Computed values

compound & symmetry & functional & result \\
\hline
Pd$_9$Sc$_2$Ta & P4/mmm & DFT-r2SCAN & interband part of Im ε(ω) at a photon energy of 3 eV 23; interband part of Im ε(ω) at a photon energy of 5 eV 7.2 \\
As$_4$AuPt$_3$Sr$_2$ & P-4m2 & DFT-r2SCAN & interband part of Im ε(ω) at a photon energy of 3 eV 7.5; interband part of Im ε(ω) at a photon energy of 5 eV 7.5 \\
Fe7Pt & Im-3m & DFT-r2SCAN & interband part of Im ε(ω) at a photon energy of 3 eV 14; interband part of Im ε(ω) at a photon energy of 5 eV 4.6 \\
AgInLaPd & R3m & DFT-r2SCAN & interband part of Im ε(ω) at a photon energy of 3 eV 9.1; interband part of Im ε(ω) at a photon energy of 5 eV 6.7 \\
La2Y2Si2O & I4/mmm & DFT-r2SCAN & interband part of Im ε(ω) at a photon energy of 3 eV 11; interband part of Im ε(ω) at a photon energy of 5 eV 7.2 \\
Ag$_4$CuIn & P4/mmm & DFT-r2SCAN & interband part of Im ε(ω) at a photon energy of 3 eV 5.1; interband part of Im ε(ω) at a photon energy of 5 eV 3.8 \\
C$_4$GaTi$_6$ & Cmcm & DFT-r2SCAN & interband part of Im ε(ω) at a photon energy of 3 eV 16; interband part of Im ε(ω) at a photon energy of 5 eV 10 \\
TaMo2Se6 & C2/m & r2SCAN+rVV10 & interband part of Im ε(ω) at a photon energy of 3 eV 11; interband part of Im ε(ω) at a photon energy of 5 eV 11 \\
Zr4ZnAs & P4/mcc & DFT-r2SCAN & interband part of Im ε(ω) at a photon energy of 3 eV 12; interband part of Im ε(ω) at a photon energy of 5 eV 8.4 \\
Co$_2$GaZn & P4/mmm & DFT-r2SCAN & interband part of Im ε(ω) at a photon energy of 3 eV 11; interband part of Im ε(ω) at a photon energy of 5 eV 13 \\
Au3InBi & P21/m & DFT-r2SCAN & interband part of Im ε(ω) at a photon energy of 3 eV 9.8; interband part of Im ε(ω) at a photon energy of 5 eV 5.2 \\
InLa$_2$Ni$_2$Pd$_5$ & P4/mbm & DFT-r2SCAN & interband part of Im ε(ω) at a photon energy of 3 eV 14; interband part of Im ε(ω) at a photon energy of 5 eV 8.1 \\
SrRhPtGa2 & I-4m2 & DFT-r2SCAN & interband part of Im ε(ω) at a photon energy of 0.5 eV 44; interband part of Im ε(ω) at a photon energy of 0.75 eV 29; interband part of Im ε(ω) at a photon energy of 1 eV 26; interband part of Im ε(ω) at a photon energy of 1.25 eV 21; interband part of Im ε(ω) at a photon energy of 1.5 eV 23; interband part of Im ε(ω) at a photon energy of 2 eV 21 \\
Au$_3$Ba$_2$Cu & Fmmm & DFT-r2SCAN & interband part of Im ε(ω) at a photon energy of 3 eV 6.6; interband part of Im ε(ω) at a photon energy of 5 eV 4.7 \\
CrFe$_2$Ir & I-4m2 & DFT-r2SCAN & interband part of Im ε(ω) at a photon energy of 3 eV 25; interband part of Im ε(ω) at a photon energy of 5 eV 7.8 \\
Ga$_2$IrMgSr$_2$ & Ibam & DFT-r2SCAN & interband part of Im ε(ω) at a photon energy of 3 eV 9.0; interband part of Im ε(ω) at a photon energy of 5 eV 4.6 \\
Au$_9$Ca$_2$Mg$_3$ & C222 & DFT-r2SCAN & interband part of Im ε(ω) at a photon energy of 0.5 eV 56; interband part of Im ε(ω) at a photon energy of 0.75 eV 35; interband part of Im ε(ω) at a photon energy of 1 eV 36; interband part of Im ε(ω) at a photon energy of 1.25 eV 32; interband part of Im ε(ω) at a photon energy of 1.5 eV 27; interband part of Im ε(ω) at a photon energy of 2 eV 19 \\
Ni$_2$SnZn & Fm-3m & DFT-r2SCAN & interband part of Im ε(ω) at a photon energy of 3 eV 7.0; interband part of Im ε(ω) at a photon energy of 5 eV 6.2 \\
Bi$_2$CaLa$_2$ & P4/mbm & r2SCAN+rVV10 & interband part of Im ε(ω) at a photon energy of 0.5 eV 13; interband part of Im ε(ω) at a photon energy of 0.75 eV 16; interband part of Im ε(ω) at a photon energy of 1 eV 16; interband part of Im ε(ω) at a photon energy of 1.25 eV 14; interband part of Im ε(ω) at a photon energy of 1.5 eV 13; interband part of Im ε(ω) at a photon energy of 2 eV 12 \\
FePt$_5$ & P-62m & DFT-r2SCAN & interband part of Im ε(ω) at a photon energy of 0.5 eV 123; interband part of Im ε(ω) at a photon energy of 0.75 eV 85; interband part of Im ε(ω) at a photon energy of 1 eV 58; interband part of Im ε(ω) at a photon energy of 1.25 eV 52; interband part of Im ε(ω) at a photon energy of 1.5 eV 41; interband part of Im ε(ω) at a photon energy of 2 eV 24 \\
Hf$_2$Pt$_9$Sn & P4/mmm & DFT-r2SCAN & interband part of Im ε(ω) at a photon energy of 3 eV 25; interband part of Im ε(ω) at a photon energy of 5 eV 10 \\
Mg2NiCu4Zn & P4/mmm & DFT-r2SCAN & interband part of Im ε(ω) at a photon energy of 0.5 eV 101; interband part of Im ε(ω) at a photon energy of 0.75 eV 38; interband part of Im ε(ω) at a photon energy of 1 eV 21; interband part of Im ε(ω) at a photon energy of 1.25 eV 17; interband part of Im ε(ω) at a photon energy of 1.5 eV 22; interband part of Im ε(ω) at a photon energy of 2 eV 12 \\
Ca$_2$Mg$_2$Zn$_{15}$ & R-3m & DFT-r2SCAN & interband part of Im ε(ω) at a photon energy of 0.5 eV 146; interband part of Im ε(ω) at a photon energy of 0.75 eV 61; interband part of Im ε(ω) at a photon energy of 1 eV 36; interband part of Im ε(ω) at a photon energy of 1.25 eV 29; interband part of Im ε(ω) at a photon energy of 1.5 eV 36; interband part of Im ε(ω) at a photon energy of 2 eV 31 \\
In$_2$PtSr$_2$ & C2/m & DFT-r2SCAN & interband part of Im ε(ω) at a photon energy of 3 eV 7.2; interband part of Im ε(ω) at a photon energy of 5 eV 3.6 \\
Al$_4$Ba$_3$Zn$_2$ & C2/m & DFT-r2SCAN & interband part of Im ε(ω) at a photon energy of 0.5 eV 44; interband part of Im ε(ω) at a photon energy of 0.75 eV 39; interband part of Im ε(ω) at a photon energy of 1 eV 28; interband part of Im ε(ω) at a photon energy of 1.25 eV 19; interband part of Im ε(ω) at a photon energy of 1.5 eV 17; interband part of Im ε(ω) at a photon energy of 2 eV 16 \\
In$_3$RhSc$_3$Si$_2$ & P-62m & DFT-r2SCAN & interband part of Im ε(ω) at a photon energy of 3 eV 19; interband part of Im ε(ω) at a photon energy of 5 eV 9.4 \\
ordered Zr$_2$In$_{0.5}$Al$_{0.5}$N & P-6m2 & DFT-r2SCAN & interband part of Im ε(ω) at a photon energy of 3 eV 12; interband part of Im ε(ω) at a photon energy of 5 eV 8.2 \\
GaHf$_4$P & P4/mcc & DFT-r2SCAN & interband part of Im ε(ω) at a photon energy of 0.5 eV 57; interband part of Im ε(ω) at a photon energy of 0.75 eV 36; interband part of Im ε(ω) at a photon energy of 1 eV 27; interband part of Im ε(ω) at a photon energy of 1.25 eV 24; interband part of Im ε(ω) at a photon energy of 1.5 eV 22; interband part of Im ε(ω) at a photon energy of 2 eV 18 \\
Y6SbP2S3 & C2/m & DFT-r2SCAN & interband part of Im ε(ω) at a photon energy of 3 eV 6.2; interband part of Im ε(ω) at a photon energy of 5 eV 7.1 \\
Ti2WSn & P4/mmm & DFT-r2SCAN & interband part of Im ε(ω) at a photon energy of 3 eV 18; interband part of Im ε(ω) at a photon energy of 5 eV 11 \\
ordered AgIn$_{0.5}$Al$_{0.5}$ & C2/m & DFT-r2SCAN & interband part of Im ε(ω) at a photon energy of 3 eV 8.5; interband part of Im ε(ω) at a photon energy of 5 eV 3.0 \\
CeCo2Ge2 & I4/mmm, tetragonal & DFT-r2SCAN & interband part of Im ε(ω) at a photon energy of 3 eV 9.9; interband part of Im ε(ω) at a photon energy of 5 eV 10 \\